Simulation summary

According to r²SCAN+SOC, monoclinic RhSbAs (space group No. 14) (remark: The undoped crystal's own electrons and holes change the coefficient by 10 μV/K or more up to 10¹⁹ per cm³ at 600 K and up to 10²⁰ at 900 K, and the second set's often at heavier doping and lower temperature too. Those values hang on the gap, and on giving electrons and holes the same relaxation time. r2SCAN usually makes a gap too narrow. HSE06 gives these bands a gap of 0.59 eV) has an undoped Seebeck coefficient along the best-conducting direction at room temperature of 129 uV/K, an undoped Seebeck coefficient along the best-conducting direction at 600 K of 77 uV/K, an undoped Seebeck coefficient along the best-conducting direction at 900 K of 68 uV/K, a thermopower S at room temperature (undoped, direction of second-highest electrical conductivity) of -45 uV/K, a thermopower S at 600 K (undoped, direction of second-highest electrical conductivity) of 46 uV/K and a thermopower S at 900 K (undoped, direction of second-highest electrical conductivity) of 59 uV/K.
According to r²SCAN+SOC, orthorhombic ZrTi2N4 (space group No. 63) (remark: The undoped crystal's own electrons and holes change the coefficient by 10 μV/K or more up to 10²¹ per cm³ at 300 K, up to 10²¹ at 600 K and up to 10²¹ at 900 K, and the second set's often at heavier doping and lower temperature too. Those values hang on the overlap, and on giving electrons and holes the same relaxation time. r2SCAN can close a real gap. HSE06 gives these bands no gap) has an intrinsic Seebeck coefficient along the a axis at room temperature of -20 uV/K, an intrinsic Seebeck coefficient along the a axis at 600 K of -34 uV/K, an intrinsic Seebeck coefficient along the a axis at 900 K of -42 uV/K, an intrinsic Seebeck coefficient along the b axis at room temperature of -3 uV/K, an intrinsic Seebeck coefficient along the b axis at 600 K of -2 uV/K and an intrinsic Seebeck coefficient along the b axis at 900 K of 5 uV/K.
According to HSE06+SOC, Sc2Se3 (space group R-3) has an intrinsic Seebeck coefficient along the a axis at 900 K of 344 uV/K and a Seebeck coefficient along c at zero doping and T = 900 K of 593 uV/K.
At the r²SCAN+SOC level, monoclinic Hg2CdSe3 (space group No. 9) (remark: The undoped crystal's own electrons and holes change the coefficient by 10 μV/K or more up to 10¹⁹ per cm³ at 300 K, up to 10²⁰ at 600 K and up to 10²⁰ at 900 K, and the second set's often at heavier doping and lower temperature too. Those values, of which some even have their sign reversed, hang on the gap, and on giving electrons and holes the same relaxation time. r2SCAN can close a real gap) shows an intrinsic thermopower at room temperature of -70 uV/K, an intrinsic thermopower at 600 K of -64 uV/K and an intrinsic thermopower at 900 K of -58 uV/K.
At the r²SCAN+SOC level, tetragonal Hg2CdZnS4 (space group No. 121) (remark: The undoped crystal's own electrons and holes change the coefficient by 10 μV/K or more up to 10¹⁸ per cm³ at 900 K, and the second set's often at heavier doping and lower temperature too. Those values hang on the gap, and on giving electrons and holes the same relaxation time. r2SCAN usually makes a gap too narrow. HSE06 gives these bands a gap of 1.38 eV) shows an intrinsic thermopower at 600 K of -454 uV/K and an intrinsic thermopower at 900 K of -286 uV/K.
At the r²SCAN+SOC level, BiSe2 (space group C2/m) (remark: The undoped crystal's own electrons and holes change the coefficient by 10 μV/K or more up to 10¹⁸ per cm³ at 600 K and up to 10¹⁹ at 900 K, and the second set's often at heavier doping and lower temperature too. Those values hang on the gap, and on giving electrons and holes the same relaxation time. r2SCAN usually makes a gap too narrow. HSE06 gives these bands a gap of 0.70 eV) shows an undoped Seebeck coefficient along the best-conducting direction at room temperature of -227 uV/K, an undoped Seebeck coefficient along the best-conducting direction at 600 K of -107 uV/K, an undoped Seebeck coefficient along the best-conducting direction at 900 K of -54 uV/K, a thermopower S at room temperature (undoped, direction of second-highest electrical conductivity) of 258 uV/K, a thermopower S at 600 K (undoped, direction of second-highest electrical conductivity) of 226 uV/K and a thermopower S at 900 K (undoped, direction of second-highest electrical conductivity) of 189 uV/K.
According to HSE06+SOC, orthorhombic NbIrS4 (space group No. 31) has an intrinsic Seebeck coefficient along the a axis at 600 K of -524 uV/K, an intrinsic Seebeck coefficient along the a axis at 900 K of -384 uV/K, an intrinsic Seebeck coefficient along the b axis at 600 K of 578 uV/K, an intrinsic Seebeck coefficient along the b axis at 900 K of 403 uV/K, a Seebeck coefficient along c at zero doping and T = 600 K of 606 uV/K and a Seebeck coefficient along c at zero doping and T = 900 K of 423 uV/K.
At the r²SCAN+SOC level, tetragonal Ba2Ca2P2S (space group No. 139) (remark: The undoped crystal's own electrons and holes change the coefficient by 10 μV/K or more up to 10¹⁹ per cm³ at 900 K, and the second set's often at heavier doping and lower temperature too. Those values hang on the gap, and on giving electrons and holes the same relaxation time. r2SCAN usually makes a gap too narrow. HSE06 gives these bands a gap of 1.13 eV) shows an intrinsic Seebeck coefficient along the a axis at 600 K of -505 uV/K, an intrinsic Seebeck coefficient along the a axis at 900 K of -353 uV/K, a Seebeck coefficient along c at zero doping and T = 600 K of 549 uV/K and a Seebeck coefficient along c at zero doping and T = 900 K of 396 uV/K.
At the r²SCAN+SOC level, Ba2Ag2ZnO2Se2 (space group Cmce) shows an intrinsic thermopower at 900 K of -514 uV/K.
According to r²SCAN+SOC, monoclinic C14H6AgN7O3 (space group No. 8) has an intrinsic thermopower at 900 K of 328 uV/K.
According to HSE06+SOC, rock-salt LuBi has an intrinsic thermopower at room temperature of -7 uV/K, an intrinsic thermopower at 600 K of -14 uV/K and an intrinsic thermopower at 900 K of -19 uV/K.
At the r²SCAN+SOC level, AgCuTiTe3 (space group C2/m) (remark: The undoped crystal's own electrons and holes change the coefficient by 10 μV/K or more up to 10¹⁹ per cm³ at 300 K, up to 10²⁰ at 600 K and up to 10²⁰ at 900 K, and the second set's often at heavier doping and lower temperature too. Those values hang on the gap, and on giving electrons and holes the same relaxation time. r2SCAN usually makes a gap too narrow. HSE06 gives these bands a gap of 0.46 eV) shows a thermoelectric power of the undoped crystal along its least conducting principal axis at room temperature of 82 uV/K, a thermoelectric power of the undoped crystal along its least conducting principal axis at 600 K of 51 uV/K and a thermoelectric power of the undoped crystal along its least conducting principal axis at 900 K of 37 uV/K.
At the r²SCAN+SOC level, BaLa2TiN4 (space group Cmcm) (remark: The undoped crystal's own electrons and holes change the coefficient by 10 μV/K or more up to 10¹⁸ per cm³ at 900 K, and the second set's often at heavier doping and lower temperature too. Those values hang on the gap, and on giving electrons and holes the same relaxation time. r2SCAN usually makes a gap too narrow. HSE06 gives these bands a gap of 1.95 eV) shows an intrinsic thermopower at 900 K of -644 uV/K.
At the r²SCAN+SOC level, CoP3 skutterudite (remark: The undoped crystal's own electrons and holes change the coefficient by 10 μV/K or more up to 10¹⁹ per cm³ at 300 K, up to 10¹⁹ at 600 K and up to 10²⁰ at 900 K, and the second set's often at heavier doping and lower temperature too. Those values hang on the overlap, and on giving electrons and holes the same relaxation time. r2SCAN can close a real gap. HSE06 gives these bands a gap of 0.17 eV) shows an intrinsic thermopower at room temperature of -3 uV/K, an intrinsic thermopower at 600 K of 8 uV/K and an intrinsic thermopower at 900 K of 11 uV/K.
At the HSE06+SOC level, monoclinic IrAsS4 (space group No. 12) shows an intrinsic thermopower at 600 K of -350 uV/K and an intrinsic thermopower at 900 K of -241 uV/K.
At the r²SCAN+SOC level, monoclinic Ba2GeP2 (space group No. 14) (remark: The undoped crystal's own electrons and holes change the coefficient by 10 μV/K or more up to 10¹⁸ per cm³ at 600 K and up to 10¹⁹ at 900 K, and the second set's often at heavier doping and lower temperature too. Those values, of which some even have their sign reversed, hang on the gap, and on giving electrons and holes the same relaxation time. r2SCAN usually makes a gap too narrow. HSE06 gives these bands a gap of 0.94 eV) shows an undoped Seebeck coefficient along the best-conducting direction at 600 K of -398 uV/K, an undoped Seebeck coefficient along the best-conducting direction at 900 K of -277 uV/K, a thermopower S at 600 K (undoped, direction of second-highest electrical conductivity) of -584 uV/K, a thermopower S at 900 K (undoped, direction of second-highest electrical conductivity) of -446 uV/K, a thermoelectric power of the undoped crystal along its least conducting principal axis at 600 K of 402 uV/K and a thermoelectric power of the undoped crystal along its least conducting principal axis at 900 K of 275 uV/K.
At the HSE06+SOC level, Li3RhH4 (space group Cmcm) shows an intrinsic Seebeck coefficient along the a axis at 600 K of -69 uV/K, an intrinsic Seebeck coefficient along the a axis at 900 K of -34 uV/K, an intrinsic Seebeck coefficient along the b axis at 600 K of -861 uV/K, an intrinsic Seebeck coefficient along the b axis at 900 K of -598 uV/K, a Seebeck coefficient along c at zero doping and T = 600 K of -737 uV/K and a Seebeck coefficient along c at zero doping and T = 900 K of -529 uV/K.
According to HSE06+SOC, monoclinic Zn2Si2As3P (space group No. 5) has an undoped Seebeck coefficient along the best-conducting direction at 900 K of -14 uV/K, a thermopower S at 900 K (undoped, direction of second-highest electrical conductivity) of -156 uV/K and a thermoelectric power of the undoped crystal along its least conducting principal axis at 900 K of -134 uV/K.
At the r²SCAN+SOC level, monoclinic Ag2CdSiSe3S (space group No. 8) (remark: The undoped crystal's own electrons and holes change the coefficient by 10 μV/K or more up to 10¹⁸ per cm³ at 900 K, and the second set's often at heavier doping and lower temperature too. Those values hang on the gap, and on giving electrons and holes the same relaxation time. r2SCAN usually makes a gap too narrow. HSE06 gives these bands a gap of 1.51 eV) shows an intrinsic thermopower at 600 K of -555 uV/K and an intrinsic thermopower at 900 K of -385 uV/K.
At the HSE06+SOC level, Bi3InSe6 (space group R3m) shows an intrinsic Seebeck coefficient along the a axis at room temperature of -245 uV/K, an intrinsic Seebeck coefficient along the a axis at 600 K of -177 uV/K and an intrinsic Seebeck coefficient along the a axis at 900 K of -149 uV/K.
At the r²SCAN+SOC level, tetragonal Cu2MoS4 (space group No. 111) (remark: The undoped crystal's own electrons and holes change the coefficient by 10 μV/K or more up to 10¹⁸ per cm³ at 900 K, and the second set's often at heavier doping and lower temperature too. Those values hang on the gap, and on giving electrons and holes the same relaxation time. r2SCAN usually makes a gap too narrow. HSE06 gives these bands a gap of 1.82 eV) shows an intrinsic thermopower at 600 K of 110 uV/K and an intrinsic thermopower at 900 K of 127 uV/K.
According to r²SCAN+SOC, tetragonal Ca4GeP4 (space group No. 137) (remark: The undoped crystal's own electrons and holes change the coefficient by 10 μV/K or more up to 10¹⁹ per cm³ at 600 K and up to 10²⁰ at 900 K, and the second set's often at heavier doping and lower temperature too. Those values, of which some even have their sign reversed, hang on the gap, and on giving electrons and holes the same relaxation time. r2SCAN usually makes a gap too narrow. HSE06 gives these bands a gap of 0.79 eV) has an intrinsic thermopower at room temperature of -223 uV/K, an intrinsic thermopower at 600 K of -121 uV/K and an intrinsic thermopower at 900 K of -102 uV/K.
At the HSE06+SOC level, WAlB (space group Cmcm) shows an intrinsic Seebeck coefficient along the a axis at room temperature of -13 uV/K, an intrinsic Seebeck coefficient along the a axis at 600 K of -20 uV/K, an intrinsic Seebeck coefficient along the a axis at 900 K of -19 uV/K, an intrinsic Seebeck coefficient along the b axis at room temperature of -37 uV/K, an intrinsic Seebeck coefficient along the b axis at 600 K of -61 uV/K and an intrinsic Seebeck coefficient along the b axis at 900 K of -75 uV/K.
At the r²SCAN+SOC level, tetragonal AgGaSnTe4 (space group No. 82) (remark: The undoped crystal's own electrons and holes change the coefficient by 10 μV/K or more up to 10¹⁹ per cm³ at 900 K, and the second set's often at heavier doping and lower temperature too. Those values hang on the gap, and on giving electrons and holes the same relaxation time. r2SCAN usually makes a gap too narrow. HSE06 gives these bands a gap of 0.96 eV) shows an intrinsic Seebeck coefficient along the a axis at room temperature of 379 uV/K, an intrinsic Seebeck coefficient along the a axis at 600 K of 93 uV/K, an intrinsic Seebeck coefficient along the a axis at 900 K of 39 uV/K, a Seebeck coefficient along c at zero doping and T = 300 K of -311 uV/K, a Seebeck coefficient along c at zero doping and T = 600 K of -183 uV/K and a Seebeck coefficient along c at zero doping and T = 900 K of -103 uV/K.